{"formula": "Fe2SnBr8", "sg": "No. 12", "xc": "r²SCAN+U+rVV10", "atomic volume [Å³ per atom]": 32.9}